Computed values

formula & symmetry & theory & result \\
\hline
Ba2Ca3Sb4 & P21/c, no. 14 & r2SCAN+rVV10 shifted to the HSE06 gap & long-wavelength limit of the optical refractive index n∞ 3.31; ε_inf 11.0; 589 nm refractive index 4.19; birefringence in the long-wavelength limit 0.389; optical anisotropy Δn (589 nm) 1.094; direct absorption onset at α = 1 μm⁻¹ 1.13 eV \\
Y3Se2 & P-3m1, no. 164 & r2SCAN+rVV10 & absorption cross section per unit volume of a small sphere in water from 400 to 700 nm 36 μm²/μm³; absorption cross section per unit volume of a small sphere in water from 700 to 1350 nm 7.6 μm²/μm³ \\